Crystal  Space group  Method  Distance to the convex hull [meV per atom]  E_coh [eV per atom]  Mass density [g/cm3]  Formation energy per atom including spin-orbit coupling [eV per atom]
K2OsCdH6  P-3m1  r2SCAN  6  2.75  4.09  -0.252